{"compound": "oxygen vacancy with 2 incorporated hydrogen atoms near the interface of amorphous ZrO2 on amorphous Al2O3", "system": "0.1 Å into the a-Al2O3 from interface 1", "method": "hybrid DFT (HSE06)", "remark": "one site in one model; not checked against measurements", "binding energy (positive if bound) relative to 2 separate atoms of interstitial H 4.7 Å into the amorphous Al2O3 (Fermi level at the CBM of amorphous ZrO2) [eV]": -0.04}